At the r²SCAN+rVV10 on rescaled PBEsol geometries level, cleavage through a sheet of Ta on Co sites in the (0001) plane of Co [P63/mmc] (4.78 Ta per nm² or 1 per 4 primitive cells of the plane, neutral cell, cut between atomic planes 1.98 Å apart) (remark: the same calculation in PBEsol missed its lab check) shows a change in relaxed work of separation per Ta atom (bulk-to-surface segregation energy, negative if embrittling) of 0.04 eV and a relative shift of the relaxed separation work from the pure-crystal value of 0.6 %.
At the PBEsol on rescaled r²SCAN geometries level, cleavage through a sheet of Ta on Mo sites in the (100) plane of Mo [Im-3m] (2.52 Ta per nm² or 1 per 4 primitive cells of the plane, neutral cell, cut between atomic planes 1.58 Å apart) (remark: the same calculation in r2SCAN missed its lab check; may be of another magnetic state) shows a change in relaxed work of separation per Ta atom (bulk-to-surface segregation energy, negative if embrittling) of 0.21 eV and a relative shift of the relaxed separation work from the pure-crystal value of 1.2 %.